Relaxed structures from a DFT study of these cases:
- an O vacancy with added S near the interface of amorphous HfO2 on amorphous In3GaZn2O8
- an O vacancy near the interface of amorphous HfO2 on amorphous In3GaZn2O8

They can include metastable forms and reference structures, such as a clean host or a free molecule. Learned potentials proposed many of the starting structures, and made any amorphous part.

A periodic cell (Ga10Hf40In30O159SZn20, charge +5, net moment 1 μB), relaxed in r2SCAN:
260
Lattice="11 0 0 0 11 0 0 0 26.6804" pbc="T T T"
O 4.396 5.738 0.342
In 1.751 9.251 0.292
O 5.12 10.986 0.509
Ga 0.845 4.08 0.748
O 3.5 8.255 0.742
In 9.641 1.824 0.94
O 10.52 5.384 0.897
Zn 5.075 1.857 1.073
O 0.44 7.765 1.138
O 7.019 5.29 1.415
Zn 6.929 7.378 1.433
O 7.452 9.651 1.491
O 8.879 7.334 1.595
In 9.647 9.382 1.795
O 0.601 2.604 1.909
O 0.731 10.188 1.938
In 1.891 0.939 2.01
O 1.961 5.042 1.985
In 4.875 9.499 1.967
In 3.675 6.5 2.111
Zn 7.239 0.406 2.267
In 8.901 5.243 2.307
O 3.586 2.142 2.416
Zn 5.921 4.107 2.427
Ga 0.761 6.443 2.424
O 9.269 0.397 2.459
O 6.428 2.256 2.48
O 9.164 3.185 2.731
O 5.41 7.604 2.772
O 3.154 10.4 2.971
Zn 3.031 3.785 3.264
O 2.145 7.299 3.35
O 4.605 5.007 3.472
O 5.799 10.696 3.545
O 10.538 5.86 3.665
In 1.589 9.219 3.742
Zn 4.278 0.874 3.82
Zn 7.774 2.413 3.884
In 0.005 3.387 3.935
O 10.308 9.063 3.912
O 0.74 1.261 4.248
O 7.926 5.606 4.215
In 9.998 0.114 4.472
In 5.79 6.554 4.619
In 9.262 7.349 4.627
O 1.866 3.864 4.794
O 8.042 0.649 4.859
O 7.306 8.039 4.96
In 6.659 9.905 5.274
O 3.586 1.343 5.516
O 7.031 3.061 5.587
O 9.776 3.581 5.609
Ga 8.088 4.605 5.799
O 3.893 6.885 5.768
O 1.907 9.257 5.835
In 2.62 5.244 6.135
In 1.593 1.182 6.186
O 6.322 5.433 6.284
O 10.698 0.038 6.51
O 9.94 7.851 6.542
O 4.821 9.68 6.456
Ga 3.416 8.445 6.589
Zn 5.47 3.535 6.75
In 7.681 1.425 6.79
Ga 4.344 0.42 6.923
Zn 0.287 9.168 6.919
O 7.524 10.365 7.155
O 3.789 4.132 7.416
O 1.017 5.467 7.427
O 5.671 1.556 7.481
O 8.807 5.192 7.479
In 10.593 3.908 7.568
O 2.782 0.36 7.892
O 0.826 2.21 7.941
Ga 9.169 6.95 7.886
Zn 6.325 6.066 8.025
O 9.036 2.261 8.066
O 2.958 8.068 8.41
In 10.299 0.568 8.543
O 6.31 4.116 8.72
O 7.553 7.473 8.698
Zn 1.421 6.622 8.913
In 6.965 9.521 8.913
O 0.5 9.732 8.874
Zn 2.227 1.969 9.254
O 10.409 6.938 9.273
In 4.321 4.419 9.426
In 2.634 9.903 9.439
Zn 5.58 1.343 9.464
In 8.017 3.452 9.582
O 9.001 9.966 9.605
O 5.081 10.411 9.572
O 5.287 6.437 9.669
O 4.045 2.421 9.871
O 10 4.161 9.863
O 7.308 1.613 10.242
O 2.679 5.553 10.163
Ga 10.51 8.713 10.182
O 10.195 1.205 10.573
In 3.678 7.334 10.61
O 2.26 0.492 10.701
O 1.365 7.825 10.71
Ga 9.791 5.849 10.79
In 6.939 7.032 10.892
O 6.731 9.118 11.136
In 8.42 0.205 11.22
O 1.688 2.966 11.158
O 7.977 5.199 11.269
O 9.11 7.575 11.263
O 3.544 9.163 11.519
Ga 5.175 10.097 11.549
In 10.696 2.983 11.556
Zn 0.666 0.28 11.674
In 3.593 1.902 11.876
O 10.785 9.578 11.937
In 2.064 4.796 12.051
O 5.398 0.837 12.229
O 4.013 4.005 12.214
O 10.828 5.178 12.221
O 5.176 6.786 12.404
In 1.373 8.319 12.73
O 10.879 1.351 13.113
In 9.122 8.573 13.073
O 7.641 2.062 13.155
Zn 7.893 5.382 13.245
O 8.304 10.491 13.162
Ga 4.875 5.17 13.278
S 8.737 3.029 13.446
O 2.163 6.404 13.463
O 2.742 0.934 13.559
O 5.333 9.848 13.654
O 7.616 7.282 13.825
O 10.704 7.544 13.912
Zn 5.773 7.986 13.88
O 1.096 3.775 14.012
O 6.411 4.443 13.958
Hf 6.343 0.556 14.242
Zn 3.525 10.264 14.343
Hf 0.232 5.633 14.356
Zn 9.7 0.339 14.467
Hf 1.336 1.821 14.563
O 2.246 8.796 14.589
O 9.464 2.719 14.734
O 4.149 5.343 15.016
O 5.146 2.014 15.108
O 9.361 5.346 15.141
O 8.054 0.497 15.44
Hf 3.061 7.054 15.407
O 0.378 0.145 15.467
O 4.858 8.015 15.629
Zn 8.004 6.727 15.661
Hf 5.644 3.994 15.865
O 1.315 6.071 16.023
O 2.387 2.316 16.195
O 3.061 10.727 16.236
O 5.796 10.837 16.168
O 7.307 2.894 16.5
O 6.663 5.577 16.54
Hf 9.114 3.832 16.648
Hf 1.324 9.841 16.732
Hf 4.27 1.221 16.875
O 7.636 8.075 16.96
Hf 5.751 9.018 17.182
Hf 7.707 0.947 17.343
O 2.507 7.988 17.294
O 10.74 8.31 17.349
O 4.426 3.486 17.385
O 0.071 3.962 17.354
O 9.43 10.784 17.726
Hf 2.026 3.342 17.861
Hf 0.888 6.72 17.95
O 9.225 2.231 18.11
O 8.722 5.021 18.073
O 5.864 1.322 18.315
Hf 8.993 8.88 18.373
Hf 6.957 6.142 18.474
O 5.319 7.484 18.471
O 4.473 9.979 18.512
O 7.172 10.079 18.503
O 1.252 10.747 18.47
O 3.29 1.861 18.672
O 2.155 5.172 18.753
O 0.856 2.235 19.122
Hf 10.463 0.638 19.27
O 5.984 4.796 19.367
Hf 5.167 3.011 19.498
Hf 10.153 3.774 19.455
O 10.732 5.912 19.496
O 8.32 7.294 19.523
Hf 3.681 8.259 19.52
O 1.547 7.741 19.71
O 10.056 9.517 19.974
Hf 5.897 10.795 20.07
Hf 2.469 0.75 20.177
O 6.795 2.406 20.479
O 8.666 4.554 20.582
O 4.477 1.098 20.749
O 9.782 2.044 20.651
O 3.641 6.606 20.701
Hf 1.57 5.776 20.753
O 2.675 9.777 20.769
O 5.055 9.109 20.924
O 0.575 0.244 21.027
O 0.454 4.045 21.077
O 4.24 3.731 21.161
Hf 9.304 6.369 21.166
Hf 0.677 9.125 21.264
O 7.354 10.654 21.368
O 2.248 1.978 21.778
O 0.141 7.01 21.846
Hf 7.541 3.468 21.952
O 8.06 7.622 22.112
Hf 0.234 2.157 22.168
Hf 4.444 5.522 22.285
O 6.453 5.192 22.368
O 2.285 5.646 22.605
Hf 4.144 2.191 22.701
Hf 3.898 9.167 22.677
Hf 8.203 9.54 22.697
O 1.967 8.587 22.846
O 10.231 9.409 22.799
O 8.91 5.34 23.009
O 4.19 0.071 23.131
O 6.226 2.372 23.203
O 8.978 2.603 23.221
O 4.814 7.393 23.28
O 0.58 0.695 23.736
O 4.077 4.072 23.659
O 0.479 3.282 23.837
Hf 7.303 6.576 23.817
Hf 1.391 6.892 23.907
O 8.638 10.924 24.249
O 7.28 8.639 24.282
O 3.229 1.86 24.588
Hf 9.75 4.229 24.555
Hf 7.545 1.699 24.657
Hf 10.516 10.249 24.733
O 6.151 0.199 24.906
O 10.963 5.915 24.913
O 3.777 9.211 24.87
O 5.789 5.807 24.989
O 2.831 6.321 25.104
Hf 4.148 0.14 25.288
Hf 1.195 1.897 25.293
O 0.608 8.507 25.262
O 8.043 3.518 25.422
O 8.467 6.219 25.457
Hf 3.871 4.313 25.635
Hf 4.534 7.386 25.618
Hf 7.288 9.906 26.101
O 10.878 0.547 26.227
O 10.602 3.113 26.191
O 9.298 9.142 26.22
O 2.178 3.509 26.298
Zn 6.769 4.66 26.299
O 5.309 3.138 26.355
Hf 10.057 7.114 26.373
O 2.414 0.31 26.53
O 7.948 0.97 26.62
O 6.069 8.291 26.587

A periodic cell (Ga10Hf40In30O159SZn20, charge +5, net moment 1 μB), relaxed in r2SCAN:
260
Lattice="11 0 0 0 11 0 0 0 26.6804" pbc="T T T"
O 4.403 5.74 0.349
In 1.749 9.254 0.282
O 5.118 10.985 0.505
Ga 0.855 4.082 0.739
O 3.5 8.264 0.746
In 9.65 1.83 0.934
O 10.527 5.387 0.898
Zn 5.088 1.855 1.073
O 0.437 7.776 1.143
O 7.025 5.3 1.423
Zn 6.938 7.387 1.434
O 7.444 9.655 1.499
O 8.886 7.343 1.624
In 9.657 9.387 1.788
O 0.624 2.61 1.911
O 0.745 10.197 1.931
In 1.909 0.944 2.012
O 1.975 5.059 1.958
In 4.881 9.513 1.973
In 3.678 6.516 2.113
Zn 7.252 0.415 2.276
In 8.911 5.24 2.307
O 9.286 0.398 2.439
O 3.612 2.135 2.433
Zn 5.919 4.119 2.427
Ga 0.765 6.445 2.418
O 6.454 2.276 2.453
O 9.191 3.187 2.73
O 5.412 7.618 2.767
O 3.164 10.407 2.986
Zn 3.041 3.796 3.225
O 2.142 7.3 3.361
O 4.61 5.024 3.474
O 5.8 10.717 3.55
O 10.548 5.86 3.663
In 1.591 9.225 3.73
Zn 4.267 0.875 3.866
Zn 7.779 2.448 3.867
In 0.028 3.383 3.944
O 10.323 9.081 3.908
O 7.941 5.612 4.214
O 0.779 1.256 4.257
In 10.014 0.137 4.45
In 5.8 6.576 4.611
In 9.265 7.362 4.589
O 1.888 3.901 4.75
O 8.057 0.684 4.815
O 7.316 8.06 4.929
In 6.671 9.925 5.264
O 3.632 1.304 5.595
O 7.035 3.088 5.574
O 9.784 3.576 5.616
Ga 8.105 4.621 5.802
O 3.902 6.934 5.756
O 1.922 9.349 5.83
In 2.644 5.27 6.085
In 1.638 1.057 6.201
O 6.343 5.462 6.274
O 10.689 0.039 6.496
O 9.956 7.831 6.508
O 4.873 9.682 6.524
Ga 3.421 8.492 6.591
In 7.721 1.454 6.748
Zn 5.487 3.553 6.761
Zn 0.27 9.168 6.891
Ga 4.405 0.42 7.036
O 7.609 10.389 7.093
O 3.8 4.171 7.394
O 1.034 5.46 7.374
O 5.735 1.592 7.516
O 8.822 5.175 7.504
In 10.639 3.893 7.56
O 0.865 2.179 7.919
Ga 9.204 6.939 7.867
O 2.827 0.301 7.973
Zn 6.277 6.112 8
O 9.024 2.279 8.087
O 2.901 8.075 8.373
In 10.321 0.614 8.523
O 6.285 4.148 8.713
O 7.578 7.497 8.653
Zn 1.467 6.646 8.823
In 7.054 9.554 8.859
O 0.448 9.751 8.85
O 10.491 6.991 9.224
Zn 2.244 1.94 9.273
In 4.285 4.444 9.411
Zn 5.727 1.516 9.515
In 8.057 3.594 9.546
In 2.523 9.841 9.513
O 5.246 6.487 9.627
O 8.986 10.065 9.62
O 5.379 10.572 9.595
O 10.075 4.206 9.835
O 4.065 2.434 9.886
O 2.645 5.603 10.159
Ga 10.485 8.767 10.183
O 10.264 1.262 10.542
O 7.351 1.887 10.496
O 2.26 0.491 10.732
Ga 9.859 5.905 10.724
In 3.671 7.334 10.698
In 6.922 7.058 10.806
O 1.414 8.012 10.755
O 7.998 5.297 11.106
In 8.485 0.347 11.21
O 1.687 2.969 11.155
O 9.165 7.625 11.177
O 6.808 9.073 11.244
O 3.686 9.246 11.369
Ga 5.294 10.151 11.495
In 10.689 3.039 11.573
Zn 0.667 0.321 11.707
In 3.588 1.893 11.893
In 2.059 4.804 12.047
O 10.69 9.647 11.964
O 3.992 3.999 12.204
O 10.91 5.318 12.156
O 5.444 0.867 12.308
O 5.114 6.754 12.378
In 1.211 8.318 12.797
O 8.977 3.51 12.886
In 8.967 8.609 12.972
O 10.787 1.351 13.107
Zn 7.871 5.293 13.076
O 8.198 10.599 13.137
Ga 4.882 5.138 13.262
O 2.14 6.432 13.466
O 2.658 0.965 13.568
O 7.562 7.226 13.741
O 5.255 9.812 13.664
Zn 5.714 7.953 13.835
O 1.042 3.787 13.946
O 6.425 4.368 13.882
O 10.549 7.558 13.915
S 8.601 2.578 14.032
Hf 6.292 0.441 14.275
Hf 0.167 5.632 14.318
Zn 3.436 10.291 14.323
Zn 9.699 0.174 14.486
Hf 1.213 1.84 14.566
O 2.2 8.79 14.599
O 4.177 5.32 15.01
O 5.138 1.982 15.09
O 9.737 2.565 15.079
O 9.351 5.304 15.164
O 0.364 0.051 15.437
Hf 3.029 7.022 15.385
O 8.027 0.394 15.464
Zn 8.001 6.731 15.565
O 4.843 7.961 15.612
Hf 5.639 3.937 15.81
O 1.279 6.04 15.983
O 2.31 2.33 16.183
O 3.022 10.727 16.241
O 5.721 10.787 16.158
O 7.284 2.802 16.482
O 6.864 5.394 16.511
Hf 8.978 3.914 16.705
Hf 1.315 9.789 16.735
Hf 4.24 1.218 16.868
O 7.603 7.99 16.956
Hf 5.72 8.971 17.172
O 4.455 3.446 17.344
O 2.47 7.942 17.271
Hf 7.712 0.918 17.372
O 0.008 4.053 17.428
O 10.707 8.251 17.357
O 9.423 10.745 17.736
Hf 1.949 3.331 17.858
Hf 0.85 6.642 17.94
O 9.183 2.216 18.138
O 5.842 1.28 18.308
O 8.691 4.948 18.27
O 5.279 7.425 18.433
Hf 8.979 8.838 18.374
Hf 6.949 6.122 18.45
O 4.448 9.925 18.505
O 7.148 10.031 18.474
O 1.238 10.71 18.473
O 3.263 1.865 18.659
O 2.162 5.153 18.748
O 0.816 2.199 19.097
Hf 10.447 0.606 19.278
O 5.958 4.787 19.343
Hf 5.153 2.995 19.484
Hf 10.12 3.744 19.485
O 10.72 5.899 19.537
O 8.28 7.267 19.528
Hf 3.654 8.21 19.513
O 1.535 7.706 19.7
O 10.036 9.47 19.976
Hf 5.869 10.745 20.053
Hf 2.462 0.713 20.155
O 6.784 2.409 20.463
O 4.469 1.066 20.726
O 9.78 1.997 20.673
O 8.708 4.522 20.707
O 3.631 6.573 20.706
Hf 1.56 5.75 20.76
O 2.669 9.742 20.76
O 5.042 9.063 20.912
O 0.575 0.209 21.02
O 0.486 4 21.069
O 4.25 3.709 21.164
Hf 9.29 6.37 21.192
Hf 0.671 9.094 21.259
O 7.341 10.638 21.336
O 2.248 1.942 21.757
O 0.136 6.993 21.868
Hf 7.495 3.448 21.963
O 8.032 7.633 22.11
Hf 0.243 2.131 22.163
Hf 4.439 5.505 22.298
O 6.449 5.188 22.377
O 2.277 5.634 22.614
Hf 4.135 2.166 22.692
Hf 3.892 9.146 22.671
Hf 8.194 9.548 22.689
O 1.96 8.573 22.847
O 10.22 9.401 22.795
O 4.202 0.048 23.12
O 8.914 5.402 23.07
O 6.204 2.348 23.216
O 8.95 2.616 23.229
O 4.812 7.384 23.284
O 0.586 0.679 23.733
O 4.065 4.051 23.66
O 0.469 3.264 23.831
Hf 7.295 6.592 23.832
Hf 1.381 6.882 23.912
O 8.637 10.937 24.239
O 7.279 8.655 24.282
Hf 9.75 4.217 24.549
O 3.219 1.832 24.569
Hf 7.537 1.702 24.673
Hf 10.508 10.244 24.727
O 6.15 0.194 24.91
O 10.953 5.908 24.926
O 3.764 9.202 24.87
O 5.774 5.795 24.987
O 2.828 6.315 25.109
Hf 4.148 0.128 25.282
Hf 1.199 1.886 25.292
O 0.601 8.503 25.26
O 8.052 3.52 25.443
O 8.432 6.257 25.502
Hf 3.883 4.315 25.637
Hf 4.528 7.385 25.626
Hf 7.284 9.906 26.107
O 10.878 0.544 26.22
O 10.614 3.115 26.193
O 9.295 9.148 26.225
O 5.317 3.132 26.347
O 2.191 3.498 26.292
Zn 6.779 4.676 26.304
Hf 10.052 7.111 26.378
O 2.418 0.313 26.53
O 7.951 0.968 26.622
O 6.072 8.286 26.582

A periodic cell (Ga10Hf40In30O159SZn20, charge +6), relaxed in r2SCAN:
260
Lattice="11 0 0 0 11 0 0 0 26.6804" pbc="T T T"
In 1.745 9.252 0.296
O 4.381 5.725 0.358
O 5.104 10.998 0.518
Ga 0.846 4.085 0.757
O 3.488 8.248 0.751
In 9.638 1.833 0.943
O 10.521 5.39 0.91
Zn 5.038 1.876 1.056
O 0.437 7.77 1.153
O 6.99 5.305 1.421
Zn 6.923 7.392 1.437
O 7.448 9.637 1.486
O 8.876 7.338 1.613
In 9.63 9.398 1.798
O 0.576 2.616 1.914
O 0.711 10.201 1.929
In 1.867 0.952 2.012
O 1.943 5.033 2.023
In 4.854 9.502 1.963
In 3.652 6.497 2.121
Zn 7.217 0.43 2.178
In 8.876 5.253 2.294
O 3.552 2.168 2.386
Zn 5.885 4.123 2.428
Ga 0.741 6.442 2.434
O 9.246 0.413 2.465
O 6.379 2.268 2.474
O 9.128 3.198 2.713
O 5.393 7.61 2.772
O 3.141 10.415 2.963
Zn 3 3.775 3.301
O 2.123 7.3 3.368
O 4.569 5.007 3.492
O 5.803 10.712 3.505
O 10.523 5.842 3.679
In 1.563 9.232 3.71
Zn 4.298 0.905 3.761
Zn 7.746 2.394 3.851
In 10.955 3.421 3.916
O 10.285 9.081 3.908
O 0.711 1.291 4.223
O 7.901 5.637 4.199
In 9.987 0.134 4.479
In 5.775 6.572 4.605
In 9.246 7.364 4.614
O 8.028 0.667 4.862
O 1.821 3.806 4.853
O 7.29 8.048 5.004
In 6.664 9.934 5.233
O 3.595 1.473 5.427
O 6.978 3.07 5.541
O 9.707 3.562 5.594
Ga 8.037 4.615 5.763
O 3.876 6.901 5.756
O 1.876 9.285 5.789
In 1.575 1.402 6.135
In 2.586 5.272 6.114
O 6.268 5.425 6.258
O 4.791 9.758 6.376
O 10.693 0.118 6.518
O 9.924 7.909 6.526
Ga 3.406 8.504 6.473
Zn 5.4 3.538 6.652
Ga 4.314 0.506 6.807
In 7.654 1.473 6.772
Zn 0.268 9.241 6.884
O 7.503 10.413 7.137
O 0.922 5.479 7.336
O 3.751 4.135 7.381
O 8.753 5.249 7.43
O 5.64 1.58 7.474
In 10.495 3.923 7.552
O 2.756 0.527 7.789
Ga 9.098 7.011 7.832
O 0.77 2.279 7.957
Zn 6.32 6.048 8.001
O 8.989 2.288 8.082
O 2.934 8.202 8.297
In 10.261 0.596 8.556
O 7.471 7.547 8.624
O 6.309 4.127 8.697
Zn 1.202 6.499 8.89
In 6.913 9.616 8.876
O 0.496 9.761 8.867
Zn 2.145 2.06 9.287
O 10.274 6.951 9.267
In 2.626 10.07 9.262
Zn 5.488 1.309 9.44
In 4.345 4.393 9.382
In 7.963 3.413 9.624
O 8.997 9.956 9.608
O 4.92 10.376 9.565
O 5.252 6.448 9.683
O 3.996 2.428 9.885
O 9.943 4.158 9.903
O 2.642 5.489 9.976
O 7.237 1.535 10.193
In 3.514 7.409 10.186
Ga 10.512 8.723 10.169
O 10.122 1.21 10.617
O 1.309 7.655 10.626
O 2.257 0.468 10.711
In 6.947 7.157 10.748
Ga 9.721 5.851 10.816
O 1.59 2.909 11.149
O 6.691 9.217 11.068
In 8.347 0.159 11.242
O 7.892 5.263 11.168
O 9.091 7.598 11.316
O 3.541 8.946 11.582
Ga 5.07 10.054 11.553
Zn 0.632 0.324 11.687
In 10.579 2.99 11.65
In 1.959 4.804 11.832
In 3.56 1.913 11.889
O 10.948 9.531 11.922
O 5.313 0.783 12.226
O 3.974 4.047 12.187
O 10.828 5.166 12.226
O 5.64 6.615 12.643
In 1.617 8.287 12.62
Zn 7.439 5.745 13.014
O 7.587 1.897 13.124
In 9.366 8.558 13.13
O 10.845 1.426 13.154
Ga 4.336 5.458 13.236
O 8.385 10.403 13.173
O 2.576 6.333 13.301
S 8.355 3.129 13.493
O 2.731 0.901 13.561
O 5.33 9.805 13.65
O 10.989 7.465 13.817
O 1.146 3.753 14.009
O 7.244 4.096 14.015
O 7.828 7.39 13.991
Zn 5.975 8.044 14.011
Hf 6.345 0.498 14.257
Hf 0.303 5.567 14.408
Zn 3.547 10.266 14.383
Zn 9.671 0.418 14.451
Hf 1.362 1.806 14.593
O 2.356 8.725 14.582
O 9.22 2.83 14.691
O 5.192 2.006 15.087
O 4.367 5.341 15.06
O 9.616 5.396 15.388
O 0.371 0.154 15.476
O 8.048 0.46 15.465
Hf 3.169 7.123 15.517
Zn 8.208 6.691 15.74
O 4.967 8.01 15.689
Hf 5.689 3.917 15.898
O 1.468 6.029 16.014
O 2.442 2.343 16.201
O 3.037 10.735 16.249
O 5.78 10.806 16.181
O 6.819 5.477 16.48
O 7.303 2.821 16.617
Hf 9.114 3.794 16.684
Hf 1.293 9.852 16.762
Hf 4.294 1.193 16.907
O 7.669 8.004 17.028
O 2.55 7.996 17.314
O 10.775 8.273 17.34
Hf 5.815 9.012 17.26
Hf 7.736 0.912 17.38
O 4.551 3.439 17.391
O 0.087 3.917 17.381
O 9.473 10.735 17.738
Hf 2 3.312 17.889
Hf 0.924 6.675 17.955
O 9.272 2.177 18.134
O 8.732 4.932 18.158
O 5.882 1.266 18.357
Hf 9.035 8.842 18.4
Hf 7 6.112 18.45
O 5.331 7.447 18.477
O 4.497 9.963 18.534
O 7.213 10.047 18.539
O 1.263 10.731 18.491
O 3.315 1.852 18.674
O 2.192 5.14 18.754
O 0.877 2.196 19.159
Hf 10.47 0.611 19.305
O 6.005 4.791 19.357
Hf 5.211 2.999 19.524
Hf 10.151 3.746 19.491
O 10.758 5.891 19.488
O 8.336 7.25 19.539
Hf 3.703 8.239 19.544
O 1.571 7.712 19.698
O 10.073 9.486 20.001
Hf 5.912 10.787 20.105
Hf 2.487 0.742 20.195
O 6.828 2.403 20.5
O 8.697 4.533 20.639
O 9.797 2.018 20.682
O 3.654 6.586 20.712
O 4.493 1.089 20.768
Hf 1.587 5.757 20.766
O 2.689 9.759 20.777
O 5.072 9.094 20.945
O 0.597 0.222 21.048
O 0.477 4.03 21.085
O 4.269 3.721 21.172
Hf 9.314 6.359 21.193
Hf 0.697 9.108 21.286
O 7.384 10.658 21.38
O 2.263 1.97 21.788
O 0.157 6.999 21.848
Hf 7.547 3.468 21.992
O 8.073 7.618 22.126
Hf 0.254 2.143 22.19
Hf 4.455 5.517 22.304
O 6.461 5.191 22.386
O 2.291 5.64 22.616
Hf 4.154 2.186 22.719
Hf 3.908 9.159 22.698
Hf 8.22 9.535 22.71
O 10.246 9.403 22.815
O 1.978 8.574 22.861
O 8.911 5.343 23.039
O 4.194 0.066 23.143
O 6.229 2.366 23.225
O 8.979 2.6 23.25
O 4.821 7.387 23.297
O 0.593 0.69 23.75
O 4.076 4.067 23.666
O 0.488 3.279 23.847
Hf 7.304 6.577 23.837
Hf 1.391 6.881 23.919
O 7.287 8.637 24.289
O 8.641 10.921 24.267
O 3.235 1.861 24.602
Hf 9.756 4.22 24.573
Hf 7.54 1.696 24.684
Hf 10.521 10.249 24.748
O 6.152 0.189 24.916
O 10.96 5.913 24.927
O 3.775 9.204 24.882
O 5.784 5.802 25.003
O 2.828 6.307 25.113
Hf 4.146 0.135 25.299
Hf 1.2 1.896 25.309
O 0.61 8.503 25.271
O 8.054 3.51 25.453
O 8.46 6.225 25.483
Hf 3.872 4.304 25.642
Hf 4.525 7.376 25.632
Hf 7.29 9.889 26.095
O 10.869 0.555 26.236
O 10.61 3.117 26.199
O 9.303 9.141 26.227
O 5.324 3.13 26.331
O 2.183 3.504 26.319
Zn 6.771 4.659 26.307
Hf 10.059 7.116 26.384
O 2.404 0.308 26.529
O 6.059 8.291 26.585
O 7.932 0.962 26.65
